Task: estimate the RPBE result for diffusion of the Co vacancy along the coincidence interface of B20 CoSi(001) with N-terminated TiN(111) (periodic interface cell with 6:15 surface cells, 0° between the lattices, TiN strain 1.5% × -2.4%) (remark: the same calculation in r2SCAN missed its lab check; an idealized interface; not relaxed in its magnetic state; the interface was relaxed in a higher electronic state).
Answer: point-defect segregation energy from bulk CoSi (negative if exothermic) -0.75 eV